Simulation summary

1. β-Si₃N₄(0001) surface with 6.0 NH₂ and 6.0 NH groups per nm², Cl atom (in a molecule with no bond to the surface; bonded to Cl; accepting an H bond from N) of intact adsorbed Cl2, coverage 0.67 × 10¹⁴ cm⁻²: HSE06 ΔSCF on r2SCAN+rVV10 geometries (remark: not checked against measurements; less sure, as electrons probably drifted into a level that the hole pulls down; a charge-transfer final state, so the main line may lie higher) core-level Cl 2p3/2 binding-energy shift (relative to Cl bonded to Cl in gaseous Cl2) -4.12 eV